| Compound | Method | Remark | Result |
|---|---|---|---|
| Pnma PbCl2(001) on Pnma GeSe(100) | r2SCAN+rVV10 | - | work of separation 0.30 J/m²; shortest distance across 3.31 Å; interface dipole 0.01 eV |
| crystalline Nb$_3$Ru gate electrode on amorphous HfO$_2$, with 4.5 O/nm² at the interface | r2SCAN meta-GGA | a learned potential made the glass | work function of the parted electrode 4.970 eV; unrelaxed work of separation 3.239 J/m² |
| Fm$\bar{3}$m ScN(100) with a P6$_3$mc AlN(10$\bar{1}$0) overlayer | r2SCAN+rVV10 with HSE06 band edges | - | valence offset (film less substrate) -1.65 eV; conduction offset (film less substrate) 3.07 eV |
| I4/mmm TiH$_2$(101)/Pbca HfO$_2$(001) | r2SCAN+rVV10 with HSE06 band edges | this method failed a lab check: a barrier's change between two metals on one substrate | electron barrier 1.05 eV; hole barrier 4.96 eV |
| I4/mmm Bi$_2$O$_2$Se(103) with a P4/nmm PrOCl(001) overlayer | r2SCAN+rVV10 with HSE06 band edges | 4f levels left out | valence offset (film less substrate) -2.03 eV |
| R-3 SbI3(01-12) on R3m MoS2(0001) | r2SCAN+rVV10 | - | work of separation 0.19 J/m²; shortest distance across 3.41 Å; interface dipole -0.02 eV |
| 1L-Bi$_2$Te$_3$/IrTe$_2$ | r2SCAN+rVV10 | - | unrelaxed work of separation 0.329 J/m²; spacing 3.269 Å; work function of the contact 5.123 eV; change of vacuum level on adding the sheet -0.366 eV |
| F$\bar{4}$3m GaAs(110) on F$\bar{4}$3m SiGe(110) | r2SCAN+rVV10 | - | work of separation 2.37 J/m²; shortest distance across 2.38 Å; interface dipole -0.25 eV |
| F-terminated diamond(001)–RhPb$_2$ interface | r2SCAN with HSE06 band edges | this method failed its lab check | electron barrier 0.91 eV; hole barrier 4.38 eV |
| diamond(001)–Nb$_3$Pb interface | r2SCAN with HSE06 band edges | this method failed its lab check | electron barrier 4.06 eV; hole barrier 1.23 eV |
| P4/mmm BaNb$_4$O$_6$(100)/Pmc2$_1$ ScAlN$_2$(110) [wurtzite (10-10)] | r2SCAN+rVV10 with HSE06 band edges | this method failed a lab check: a barrier's change between two metals on one substrate | electron barrier 1.36 eV; hole barrier 2.85 eV |
| NaCl(110) (rock salt type)/Nb(110) interface | r2SCAN+rVV10 | this method failed a lab check: a work of adhesion's change between two substrates | work of separation 0.71 J/m²; work of adhesion (at most twice the metal's surface energy) 0.71 J/m²; contact angle 135 degrees |
| F$\bar{4}$3m NbFeSb(100) with an I$\bar{4}$2d AgGaS$_2$(101) overlayer | r2SCAN+rVV10 with HSE06 band edges | - | valence offset (film less substrate) -0.61 eV; conduction offset (film less substrate) 0.40 eV |
| vertical MoSe$_2$/antimonene heterostructure of monolayers | r2SCAN+rVV10 with HSE06 band edges | this method failed a lab check: barrier for holes | hole barrier from the lower sheet into the upper 0.685 eV |
| C2/m NbTe$_2$(20$\bar{1}$)/P6$_3$mc ZnS(10$\bar{1}$0) [4H polytype] | r2SCAN+rVV10 with HSE06 band edges | this method failed a lab check: a barrier's change between two metals on one substrate | electron barrier 2.15 eV; hole barrier 1.29 eV |
| C2/c Ta$_6$S(001) on Fd$\bar{3}$m C(110) | r2SCAN+rVV10 | - | shortest distance across 2.08 Å |